Computed values

With r2SCAN+rVV10, we obtain for a (100)-oriented surface of potassium copper chloride (K<sub>2</sub>CuCl<sub>5</sub>) (space group I4mm) an E<sub>surf</sub> of 0.3 J m-2.
Calculations on a (10-12)-oriented surface of strontium magnesium antimonide (SrMg<sub>2</sub>Sb<sub>2</sub>) (space group P-3m1) with r2SCAN+rVV10 yield an E<sub>surf</sub> of 0.7 J m-2.
With DFT (r2SCAN), we obtain for a (150)-oriented surface of Mo-Be compound MoBe (space group Cmcm) an E<sub>surf</sub> of 3.5 J m-2.
With r2SCAN+rVV10, we obtain for a (102)-oriented surface of copper aluminum tin selenide (CuAlSnSe<sub>4</sub>) (space group I-4) (remark: may be polar) an E<sub>surf</sub> of 0.7 J m-2.
Calculations on a (311)-oriented surface of Mg-Ti-Ni compound Mg<sub>3</sub>TiNi<sub>2</sub> (space group Fd-3m) (ISPIN = 1) with DFT (r2SCAN) yield an E<sub>surf</sub> of 1.6 J m-2.
Calculations on a (11-20)-oriented surface of Gd-Pd-In compound Gd<sub>3</sub>Pd<sub>2</sub>In<sub>3</sub> (space group P-62m) with DFT (r2SCAN) yield an E<sub>surf</sub> of 1.1 J m-2.
With DFT (r2SCAN), we obtain for a (001)-oriented surface of Cr<sub>4</sub>Al<sub>3</sub>Mg<sub>4</sub>SbS<sub>16</sub> (space group P2/m) (remark: may be polar) an E<sub>surf</sub> of 0.8 J m-2.
Calculations on the (11-24) surface of δ-AuSn (space group P63/mmc) with RPBE yield an E<sub>surf</sub> of 0.5 J m-2.
Calculations on a (001)-oriented surface of Bi<sub>4</sub>P<sub>3</sub>Te (space group Pm) with DFT (r2SCAN) yield an E<sub>surf</sub> of 0.2 J m-2.
With DFT (r2SCAN), we obtain for a (103)-oriented surface of PrGeSi (space group Imma) an E<sub>surf</sub> of 0.7 J m-2.
With r2SCAN+rVV10, we obtain for the (0001) surface of silver subfluoride (Ag2F) (space group P-3m1) an E<sub>surf</sub> of 1.0 J m-2.
With DFT (r2SCAN), we obtain for a (211)-oriented surface of Y-Pt-Cu compound Y<sub>3</sub>Pt<sub>5</sub>Cu<sub>2</sub> (space group P4/mbm) an E<sub>surf</sub> of 1.6 J m-2.